Calculated properties

Hf₄Zr₆AlVN₁₂ (space group C2) by GGA-PBEsol → avg. distance from V to its 6 NNs 2.198 angstrom, avg. distance from Al to its 6 NNs 2.112 angstrom